{"formula": "Al2B3N3P2", "sg": "I-4m2", "xc": "DFT (r2SCAN)", "calculated Eg [eV]": 0.00}
{"formula": "NbZrW2C4", "sg": "Imma", "case": "Imma order with 46% unlike pairs", "xc": "hybrid DFT (HSE06)", "calculated Eg [eV]": 0.00}
{"formula": "K2TaBr6", "sg": "Fm-3m", "case": "(001)-plane biaxial strain: -0.75%", "xc": "DFT (LDA)", "calculated Eg [eV]": 0.00}
{"formula": "C32H30O8S2", "sg": "P-1", "case": "at 0.5 GPa", "xc": "vdW-DF-cx", "calculated Eg [eV]": 0.72}
{"formula": "CdGa4Se7", "sg": "C2/c", "xc": "PBEsol+D3", "remark": "doubtful: the gap is so narrow that the bands may be crossed or inverted", "calculated Eg [eV]": 0.03}
{"formula": "ordered Sc3Mg0.5Zn0.5O", "sg": "Fm-3m", "case": "(110)-plane biaxial strain: +1.6%", "xc": "r2SCAN+D3(BJ)", "calculated Eg [eV]": 0.00}
{"formula": "Ti6RuCu", "sg": "I4/mmm", "xc": "DFT (LDA)", "calculated Eg [eV]": 0.00}
{"formula": "Cu2AuIn4", "sg": "C2/m", "xc": "hybrid DFT (HSE06)", "calculated Eg [eV]": 0.00}
{"formula": "LaZnPO", "sg": "R-3m", "xc": "hybrid DFT (HSE06)", "calculated Eg [eV]": 1.99, "observed": "LaZnPO (phase not stated): optical gap 1.7 eV (direct allowed; weak absorption tail below 3 eV, assigned with bulk data and calculations, optical absorption)"}
{"formula": "Zr2Cr2CN3", "sg": "Imm2", "case": "FM", "xc": "hybrid DFT (HSE06)", "calculated Eg [eV]": 0.00}
{"formula": "In3Ga4P3Sb4", "sg": "R3m", "xc": "hybrid DFT (HSE06)", "calculated Eg [eV]": 0.00}
{"formula": "NiMn", "sg": "P4/mmm", "xc": "DFT-PBEsol", "calculated Eg [eV]": 0.00, "observed": "NiMn (L1_0, P4/mmm): band gap 0 eV (a metal, no gap)"}